Task: estimate the r²SCAN result for HfZrAg (space group No. 107).
Answer: nearest neighbours (Hf–Ag) 2.97 Å and nearest neighbours (Zr–Ag) 3.06 Å

Task: estimate the r²SCAN result for LaBiO3 (space group No. 161).
Answer: elastic constant (C11) 100 GPa, elastic constant (C12) 69.0 GPa, elastic constant (C13) 19.4 GPa, elastic constant (C33) 48.0 GPa, elastic constant (C44) 18.9 GPa and elastic constant (C14) 5.5 GPa

Task: estimate the r²SCAN result for La2ScPt4Zn3 (space group No. 115).
Answer: shear modulus 27.7 GPa, Young's modulus 76.9 GPa, Poisson ratio 0.39, density 10.8 g/cm³, hydrostatic bulk modulus 112 GPa and universal anisotropy index 0.22

Q: What does HSE give for NaUSiO5 (space group No. 15)?
A: The sizes of the largest moments within atomic spheres (U) is 0.87 μB.